{"compound": "Mo2Rb3I3Br6", "space_group": "Cm", "method": "r2SCAN+rVV10", "D_calc [g/cm^3]": 4.50, "energy above the convex hull of competing phases [meV/atom]": 37, "cohesive energy [eV atom⁻¹]": 3.16}
{"compound": "RbHP2O6", "space_group": "Cc", "method": "DFT-r2SCAN", "net spin moment [Bohr magnetons per atom]": 0.0}
{"compound": "Pt3K2S4", "space_group": "Fmmm", "method": "DFT-HSE06", "volume [Å^3/atom]": 24}
{"compound": "Ca2SiP4", "space_group": "I-42d", "method": "DFT-r2SCAN", "calculated E_gap [eV]": 0.9}